{"formula": "Ag2BrI", "case": "sheet, two layers, turned 180°, I over a hollow", "xc": "DFT-LDA", "remark": "doubtful", "CBM depth below vacuum [eV]": 5.2}